Calculated properties

Compound & Case & Method & Remark & Potential energy referenced to the undisturbed surface and a distant projectile [eV] \\
\hline
Br-passivated 2×1 Si(100) surface with each dimer atom capped by a single Br & one impact of a neutral 15 eV Ar atom, incident along the normal, on a line that passes 0.93 Å from Br 2.1 Å above the top and 0.70 Å from Si at the top, slab at 0 K, at the moment of the greatest force on the projectile & RPBE on r2SCAN geometries & not checked against measurements; one trajectory, not a mean & 8.62 \\
pristine tungsten (100) surface & one impact of a neutral 25 eV He atom, incident along the normal, on a line that passes 1.41 Å from W at the top and 1.74 Å from W at the top, slab at 0 K, at the moment of the greatest force on the projectile & r2SCAN+rVV10 on r2SCAN geometries & not checked against measurements; one trajectory, not a mean & 20.11 \\
graphite(0001) surface & one impact of a neutral 14 eV Ar atom, incident at 60° from the normal, on a line that passes 1.38 Å from C at the top and 1.31 Å from C at the top, slab at 0 K, at the moment of the greatest force on the projectile & r2SCAN+rVV10 on r2SCAN geometries & not checked against measurements; one trajectory, not a mean & 2.52 \\
bare Pt(111) & one impact of a neutral 6.8 eV Xe atom, incident at 30° from the normal, on a line that passes 1.91 Å from Pt at the top and 0.58 Å from Pt at the top, slab at 0 K, at the moment of the greatest force on the projectile & r2SCAN meta-GGA & not checked against measurements; one trajectory, not a mean & 3.65 \\
pristine copper (111) surface & one impact of a neutral 5 eV F atom, incident along the normal, aimed at a point 0.1 Å from the highest Cu atom, on a line that passes 0.10 Å from Cu at the top and 1.36 Å from Cu 2.1 Å below the top, slab at 0 K, at the moment of the greatest force on the projectile & r2SCAN+rVV10 on r2SCAN geometries & not checked against measurements; one trajectory, not a mean & 3.35 \\
uncovered (1̄11) face of HfO₂ in the monoclinic phase & one impact of a neutral 75 eV Ar atom, incident along the normal, aimed at a point 0.1 Å from the highest Hf atom, on a line that passes 1.69 Å from O at the top and 0.10 Å from Hf 0.9 Å below the top, slab at 0 K, at the moment of the greatest force on the projectile & r2SCAN+rVV10 on r2SCAN geometries & not checked against measurements; the pseudopotentials make the closest collision's repulsion too high; one trajectory, not a mean & 61.93 \\
monolayer of MoS2 & one impact of a neutral 25 eV H atom, incident along the normal, aimed at a point 0.1 Å from the highest Mo atom, on a line that passes 1.77 Å from S at the top and 1.80 Å from S at the top, slab at 0 K, at the moment of the greatest force on the projectile & r2SCAN meta-GGA & not checked against measurements; one trajectory, not a mean & 24.51 \\
bare Mo(110) & one impact of a neutral 15 eV Ar atom, incident along the normal, aimed at a point 0.1 Å from the highest Mo atom, on a line that passes 0.10 Å from Mo at the top and 1.47 Å from Mo 2.1 Å below the top, slab at 0 K, at the moment of the greatest force on the projectile & PBEsol on r2SCAN geometries & not checked against measurements; one trajectory, not a mean & 10.67 \\